Calculated properties

rigid-ion Morse (force field) run on TiSiO₄ (space group Fmmm, No. 69) (remark: without LO-TO splitting) finished: highest zone-center phonon = 1025 cm⁻¹
DFT (PBEsol) run on Nb5V2C3N4 (space group Imm2), +1.2% biaxial strain in the (001) plane finished: longest distance from C to its first shell of neighbours = 2.204 Å, strain normal to the (001) plane = -0.942 %
DFT (PBE) run on SiPb (space group I4̄m2, No. 119) finished: volume = 24.7 Å³ per atom
PBE+U run on Ti₃TlNi₄O₁₂ (space group R3̄, No. 148) finished: lattice constant a = 10.89 Å, lattice constant c = 6.153 Å